compound	space group	case	functional	calculated band gap [eV]
ScGaSi2O7	C2	-	HSE03	5.55
RhCu	Pmma	+2.4% uniaxial strain parallel to [010]	revTPSS	0.00